Compound; Space group; Functional; Energy relative to the Pmm2 ordering with 0% unlike pairs [meV/atom]
TiNiPt2AlGa; Amm2; MACE-MPA-0 (machine-learned potential); 1.464